DFT results

1. O interstitial in low-density amorphous InGaZnO₄ (5.53 g/cm³), at a site where it rests at charge 0 as a peroxide ion, with O bonded to Zn at 1.89 Å, In at 2.10 Å, and O bonded to Ga at 1.88 Å, Zn at 2.13 Å: HSE06 (relaxed in HSE06) (remark: a learned potential made the glass; not checked against measurements, and a related check on crystals missed; the RPA puts such levels lower in energy; one site in one model; includes a lasting rearrangement of the glass) E_c − ε(2-/0) 0.88 eV